Simulation summary

PBEsol gives Ba2Cu3Al in Cm a lowest optical-branch frequency at the BZ center (negative for an imaginary mode) of 55.15 cm^-1.
r²SCAN gives BaPdAgGa in #160 a ρph(300 K) in the ab plane of 18.18 μΩ·cm, a phonon-limited electrical resistivity ρc at 300 K of 158.1 μΩ·cm, a λep of 0.568 and an average distance an electron travels between collisions at 300 K of 5.678 nm.
RS-DDH gives BeSe in P42/mnm a theoretical minimum direct band gap of 4.533 eV. When BeSe (zincblende, F-43m) is measured, the smallest direct gap is 5.5 eV (direct gap at zone centre).
GAM gives LaIrCu in #187 (remark: doubtful: it relaxed to a cell whose proportions differ from the given one's by over 8%) a DOS near EF (about ±0.2 eV) of 0.565 states/eV per atom, an average band velocity magnitude at EF of 3.598 10⁵ m/s, a Hill shear modulus of 25.54 GPa, a VRH Young's modulus of 68.95 GPa, an elastic tensor component C11 of 135.3 GPa and an elastic tensor component C12 of 86.38 GPa.
HSE12s predicts that AgGeSeS₂ in #12 ((001) plane strained biaxially by +3%) has a DOS near EF (about ±0.2 eV) of 0.533 states/eV per atom.
TPSS gives Mg₂BiAsP₂ in #1 a hole effective mass (harmonic mean over directions) of 0.223 m0.
PBEsol gives Ba3SrHf2Se8 in C2 a B0 of 28 GPa.
PET-OMAD-S (machine-learned potential) gives CsKSe in P4/nmm a Hill shear modulus of 6.59 GPa, a VRH Young's modulus of 17.29 GPa, an elastic tensor component C11 of 25.52 GPa, an elastic tensor component C12 of 5.75 GPa, an elastic tensor component C13 of 13.19 GPa and an elastic tensor component C33 of 25.07 GPa.
MACE-MPA-0 (machine-learned potential) gives TiRu3 in P63/mmc a B0 of 244 GPa.
PBEsol gives BaYCu₂Ge₂ in #164 a DOS near EF (about ±0.2 eV) of 0.426 states/eV per atom, a Hill shear modulus of 41.55 GPa, a VRH Young's modulus of 103.8 GPa, an elastic tensor component C11 of 150.1 GPa, an elastic tensor component C12 of 28.63 GPa and an elastic tensor component C13 of 44.51 GPa.
PBEsol gives NaAsS₂ in #166 (in the unit cell of NaAsSe₂) an avg. NN distance rNN of 2.746 Å and an average of the 6 shortest interatomic distances from the S site of 2.846 Å.
r²SCAN gives InGa₄Sb₅ in #160 (external pressure of 3 GPa) (remark: without LO-TO splitting) a top zone-centre optical mode of 236 cm^-1.